Calculated properties

tetragonal HoAgTe<sub>2</sub> (space group P-42<sub>1</sub>m, No. 113) by r²SCAN => formation energy -1.08 eV/atom
triclinic Fe<sub>13</sub>Ge<sub>2</sub>(0 1 1) slab (space group P-1, No. 2) by r²SCAN => surface energy per unit area 2.09 J/m2
τ4-FeAl<sub>3</sub>Si<sub>2</sub>(0 0 1) slab (space group Pbcn, No. 60), spin polarisation off by PBEsol => surface energy per unit area 1.48 J/m2
orthorhombic La<sub>2</sub>Ir<sub>5</sub>B<sub>4</sub> (space group Fmmm, No. 69) by r²SCAN => density 13.36 g/cc, E<sub>compound</sub> − E<sub>competing</sub> phases -15 meV/atom, cohesive energy per atom 7.01 eV/atom, DOS(E<sub>F</sub>) 0.26 per eV per atom
trigonal Hf<sub>2</sub>ZrN<sub>2</sub> (space group P-3c1, No. 165) by r²SCAN => average surface energy γ<sub>avg</sub> of the Wulff particle 2.104 J/m2, area fraction of the dominant facet family in the Wulff shape 63 %, equilibrium morphology flatness 1, elongation of the equilibrium crystal habit 1.15, sphericity of the equilibrium crystal shape 0.94, energy of formation for a particle 5 nanometres in size -1.327 eV/atom
Hf3Sn (space group I4/mmm), interstitial H by r²SCAN => H–host binding energy for a single guest atom 0.47 eV, relaxation volume Ω<sub>rel</sub> of an interstitial hydrogen atom 0.5 Å³, difference in total cell magnetic moment (with minus without one interstitial H atom) 0.00 μB
2H-SiC (space group P63mc), interstitial Pd by r2SCAN, against HSE06's band edges => donor energy level below the bottom of the conduction band 1.98 eV, energy of the defect's acceptor level (E<sub>VBM</sub> = 0) 2.90 eV
cubic Ba<sub>3</sub>SrO<sub>4</sub> (space group Pm-3m, No. 221), temperature: 300 by PET-MAD, anharmonic (SCPH), on a structure that the potential relaxed and DFT didn't => anharmonicity score at 300 K for classical nuclei from SCPH with an ML potential 0.36
Sc4C3 (space group I-43d), B on C's site by the study of a defect (r2SCAN+rVV10, against HSE06's band edges) => ΔE<sub>f</sub> of the defect at midgap under optimal growth conditions for its formation 0.99 eV
trigonal MgGeTeO<sub>6</sub> (space group P-31c, No. 163), vacant oxygen site by r2SCAN, against HSE06's band edges => donor energy level below the bottom of the conduction band 2.50 eV, min(E<sub>T</sub> − E<sub>V</sub>, E<sub>C</sub> − E<sub>T</sub>) for the deepest defect level 2.23 eV
corundum-type Mg<sub>4</sub>Ta<sub>2</sub>O<sub>9</sub> by the study of doping limits (r2SCAN, against HSE06's band edges) => n-type doping limit below the CBM 0.47 eV, lowest Fermi level attainable by p-type doping, referenced to the VBM 1.68 eV, lesser of the p-type doping limit above E<sub>V</sub> and the n-type doping limit below E<sub>C</sub> 0.47 eV
rhombohedral Hf<sub>5</sub>Tl<sub>2</sub>C<sub>3</sub> (space group R-3m, No. 166) by r²SCAN => net magnetic moment μ 0.00 μB/atom
HfZr4TiSi4 (space group P4/m) by r²SCAN => net magnetic moment μ 0.00 μB/atom
tetragonal Nd<sub>5</sub>Ir<sub>2</sub>Pb(1 0 1) slab (space group I4/mcm, No. 140) by r²SCAN => surface energy per unit area 0.95 J/m2
La3CuGeS7 (space group P63), (10-10) surface by r²SCAN => VBM depth below vacuum 5.65 eV
BeGeAsP (space group Cc) by r²SCAN => mean atomic volume 18.6 A^3/atom
monoclinic In<sub>2</sub>GeSe<sub>4</sub> (space group C2/m, No. 12) by r2SCAN+rVV10 => mean atomic volume 24.9 A^3/atom
CdInAsS (space group R3m), neutral In vacancy by r²SCAN => vacancy-induced change in total magnetic moment 0.00 μB
Ta24W7Sb (space group Fmmm) by r²SCAN => modulus of rigidity 68 GPa, Young's modulus E 184 GPa
Ba2ZnP2 (space group Ibam) by HSE06 => calculated minimum vertical gap between the valence and conduction bands 1.39 eV, bandgap calculated with spin–orbit coupling (SOC) 1.21 eV
A15 Cr<sub>3</sub>Ge by r²SCAN => minimum swap energy ΔE<sub>swap</sub> over pairs of unlike atoms 2.03 eV
monoclinic RbNbSBr<sub>4</sub> (space group C2, No. 5) by DD-r2SCANH with spin-orbit coupling => E<sub>g</sub>^dir − E<sub>g</sub> (DD-r2SCANH) 0.12 eV
Sm3SbO3 (space group C2/m) by PBEsol => PBEsol bandgap without the f bands for the valence state in the Hubbard-I approximation 0.4 eV
CdGa4As4S (space group R3m) by HSE06+D3 => mean atomic volume 22.5 A^3/atom